DFT results

Q: What does ωB97M-V//ωB97X-D3(BJ) give for the gas-phase dissociative ionization e⁻ + MgCl(NHMe) → MgCl + NHMe⁺ (rearranged) + 2 e⁻ (remark: not checked against measurements)?
A: The thermochemical threshold energy at 0 K is 9.12 eV.

Q: What does DFT (PBEsol) give for the FCC Al symmetric tilt GB (Σ11, GB plane (113), rotation axis [1-10]) (remark: not checked against measurements)?
A: The work of separation is 2.06 J/m².

Task: estimate the HSE06 hybrid DFT result for monoclinic (P21/c) HfO$_2$ where Al and Sc occupy 6.25% and 6.25% of the cation sites and compensating vacancies occupy 3.12% of the O sites (fully relaxed Hf$_{28}$Al$_2$Sc$_2$O$_{62}$ supercell, one special quasi-random structure) (remark: not checked against measurements).
Answer: shortest edge of the pseudocubic cell 5.131 Å, middle edge of the pseudocubic cell 5.138 Å and longest edge of the pseudocubic cell 5.273 Å

Task: estimate the scalar-relativistic r2SCAN result for an isolated Ni⁰–Se⁰ atom pair (different orbitals for different spins, lowest state found).
Answer: expectation value of S² (2 Å apart) 2.01

Task: estimate the HSE06 hybrid DFT result for a Si vacancy with added H near the interface of SiO2 on the polar faces of 4H-SiC (3.2 Å deep in 4H-SiC, interface 1, Si-face (0001) 4H-SiC/SiO$_2$) (remark: one site in one model; a metastable level; the passivant doesn't stay bonded at the defect; the defect moves or rebonds away from this site; this method missed its lab check).
Answer: transition level above valence band of 4H-SiC (+3/+2) 0.50 eV

Task: estimate the r2SCAN+rVV10 result for the etch step (*Si)2CF2 + HF(g) → (*Si)CHF2 + *SiF (HF breaking the C-Si back bond; once the site has reacted with 1 F2; C in place of the reacting Si atom) on dimerized Si(100)-(2×1) with one terminal Si-F bond per dimer atom (cell area 1.18 nm²).
Answer: length of the new C-H bond in the product 1.09 Å and length of the new Si-F bond in the product 1.63 Å

Q: What does transition-state theory on r2SCAN+rVV10 (no better than guessing on published processes) give for the initial uptake of tricarbonyl(trimethylenemethane)ruthenium after the inhibitor thiophene (100 Pa; a layer with a one-molecule gap in each cell wherever it stays) on pristine TiN(100) compared to amorphous Si$_3$N$_4$ bearing NH$_2$ (4.3 nm⁻²) and NH (4.3 nm⁻²) (under 10 Pa of precursor) (remark: this method missed its lab check on sticking probabilities; first steps on ideal surfaces, not a film's selectivity; one patch of a glass that a learned potential made; the limits are for a further step that takes 1 s or no time; the slab has a lower form; this approach missed its lab check on selectivity)?
A: The lower limit of log10 of the uptake rate on TiN(100) over that on Si3N4 (150 °C) is 9.4, the lower limit of log10 of the uptake rate on TiN(100) over that on Si3N4 (250 °C) is 5.3, the lower limit of log10 of the uptake rate on TiN(100) over that on Si3N4 (350 °C) is -4.0, the upper limit of log10 of the uptake rate on TiN(100) over that on Si3N4 (150 °C) is 13.4, the upper limit of log10 of the uptake rate on TiN(100) over that on Si3N4 (250 °C) is 13.8 and the upper limit of log10 of the uptake rate on TiN(100) over that on Si3N4 (350 °C) is 8.4.

Task: estimate the ωB97M-V//PBE0-D3(BJ) result for the gas-phase reaction AlH2(CH2CHCH2) → AlH(CH2CHCH2) + H (remark: not checked against measurements).
Answer: reaction enthalpy at 298 K 348.9 kJ/mol

Task: estimate the r2SCAN meta-GGA result for an N vacancy in the near-interface region of Si$_3$N$_4$ on polar-face GaN (N-face (000-1) GaN/a-Si$_3$N$_4$ interface 2, site 1.4 Å into the Si$_3$N$_4$, bonded to 3 Si, E$_F$ = E$_{VBM}$ of GaN, μ from N$_2$ molecules) (remark: one site in one model; not checked against measurements).
Answer: formation energy (charge +1) 0.79 eV and formation energy (charge 0) 3.41 eV

Task: estimate the HSE06 on r2SCAN geometries result for an In atom (bonded to 4 O and 1 H; to 6 O without the defect; 1.82 Å from the defect) at an O vacancy holding one H (charge +1; as H on metal; the missing O was bonded to 3 In and 1 Zn; nearest metals In at 1.8 Å, In at 2.5 Å, In at 2.8 Å, In at 2.9 Å and Zn at 3.0 Å) in low-density non-crystalline InGaZnO$_4$ (mass density 5.53 g/cm³) (remark: such values missed their lab check, which had only other elements; a learned potential made the glass).
Answer: quadrupole coupling C_Q of ¹¹⁵In 218 MHz

Task: estimate the rev-vdW-DF2 result for cyclo[C(C(C)(CH$_3$))CHCHC(CH$_2$)CHCH] adsorbate on the (10-11) surface of ruthenium (remark: this method missed its lab check).
Answer: formation energy (against CH4(g) and H2(g)) 6.69 eV

Q: What does LAK on r2SCAN geometries give for an In atom (neighbours O at 2.04, 2.08, 2.08 and 2.17 Å; nearest metal Zn at 3.04 Å; 2.03 Å from the defect) at an O vacancy (charge +1; the missing O was bonded to 3 In; nearest metals In at 1.8 Å, In at 2.0 Å, In at 2.2 Å, In at 3.6 Å and In at 3.6 Å) in amorphous In-Zn oxide (In:Zn = 5:1) (remark: not checked against measurements; a learned potential made the glass; the isotropic part lacks core polarization; this form is never the stable one in HSE06)?
A: The isotropic ¹¹⁵In hyperfine coupling is 133 MHz, the principal ¹¹⁵In hyperfine value (smallest in size) is 108 MHz, the principal ¹¹⁵In hyperfine value (middle in size) is 112 MHz and the principal ¹¹⁵In hyperfine value (largest in size) is 180 MHz.